| Crystal | Case | Theory | Remark | Result |
|---|---|---|---|---|
| gas-phase dissociative ionization e⁻ + Ti(vinyl)(NMe2)3 → Ti(NMe2)3 + C2H3⁺ + 2 e⁻ | - | r2SCAN-D4//ωB97X-D3(BJ) | not checked against measurements | thermochemical threshold at 0 K 11.86 eV |
| amorphous 1:2:1 indium-gallium-zinc oxide | O atom (bonded to 2 In and 1 Ga; 3.47 Å from the defect) at interstitial H (charge +1; as a hydroxyl; nearest metals Ga at 2.5 Å, Ga at 2.5 Å, Zn at 2.9 Å, In at 3.0 Å and In at 3.9 Å) | r²SCAN | such values missed their lab check; a learned potential made the glass | ¹⁷O quadrupole coupling constant (C_Q) 5.72 MHz; quadrupolar asymmetry parameter ηQ 0.26 |
| gas-phase silylation Co(Me-amd)2 + SiH4 → Co(Me-amd)(SiH3) + HMe-amd | HMe-amd: N,N'-dimethylacetamidine, Me-amd: N,N'-dimethylacetamidinate | PBE0-D3(BJ)//ωB97X-D3(BJ) | not checked against measurements | ΔrH(298 K) 106.4 kJ/mol |
| (01-12) surface of InF3 | ligand transfer F* + HI → I* + HF, which hands I to a top In atom (originally bonded to 6 F), 1.17 nm² surface cell | HSE06-D3(BJ)//r2SCAN+rVV10 | r2SCAN+rVV10 missed its lab check on barriers | activation energy Ea, referenced to the adsorbed state 0.20 eV; energy of the transition state relative to the isolated reactants -0.20 eV; transition-state energy relative to the adsorbed products 1.03 eV |
| clean InN (11-20) facet | reaction Be (adatom) + In (top layer) → Be (top layer) + In (adatom) (an adatom's exchange into the top layer), 1.40 nm² surface cell | RPBE//r2SCAN+rVV10 | not checked against measurements | kinetic barrier, largest minimum-to-TS energy rise 0.44 eV |
| amorphous In-Ga oxide (In:Ga = 2:1) | Ga atom (bonded to 4 O; to 5 O without the defect; 3.98 Å from the defect) at an O vacancy holding two H (charge 0; as two H on metals; the missing O was bonded to 2 In and 2 Ga; nearest metals Ga at 2.0 Å, Ga at 2.0 Å, In at 2.6 Å, In at 2.6 Å and Ga at 3.5 Å) | HSE06 on r2SCAN geometries | such values missed their lab check; a learned potential made the glass | ⁷¹Ga quadrupolar coupling constant C_Q 24.5 MHz |
| AlN | titanium replacing aluminum, total spin moment of 0 μB in the +1 charge state and 1 μB in the 0 charge state | HSE06 | such values missed their lab check | E(q = +1, Req of q = 0) − E(q = +1, Req of q = +1) 0.87 eV; electron–phonon coupling strength (Huang–Rhys factor) in charge state +1, from the geometry of charge state 0 11; effective vibrational energy ħΩ of the charge +1 state along the +1/0 configuration coordinate 76 meV; E(q = 0, Req of q = +1) − E(q = 0, Req of q = 0) 0.86 eV; electron–phonon coupling strength (Huang–Rhys factor) in charge state 0, from the geometry of charge state +1 11; effective vibrational energy ħΩ of the charge 0 state along the +1/0 configuration coordinate 71 meV |
| bare RuO2(110) | ordered monolayer of the carboxylic acid C19H38O2 (R-COOH → RCOO* + H*, R = octadecyl, H* on a surface anion) | r2SCAN+rVV10 on rev-vdW-DF2 geometries | not checked against measurements; r2SCAN+rVV10's magnetism here may be an artefact; a small difference, which magnifies errors; at one density or more, without spin, though the layer may be magnetic | reaction energy ΔEr per molecule inserted into the monolayer (from 2.55 to 3.40 molecules/nm², negative if downhill) -3.0 eV |